DFT results

1. In2F3 (space group C2/m), (010) surface, 6.5 Å film: PBEsol calculated band gap 1.12 eV
2. AuV8 (space group I4/mmm), (101)-oriented surface, 5.8 Å film: HSE06 work function 3.79 eV
3. PbCO2Cl (space group C2/m), Te substituting for Cl, 1 in 8: evGW0@r2SCAN calculated widest gap near the Fermi level 2.367 eV, calculated gap between filled and empty levels 2.015 eV
4. α-MoO3 (space group Pnma), V substituting for Mo, 12.5% V: HISS calculated gap between filled and empty levels 0.663 eV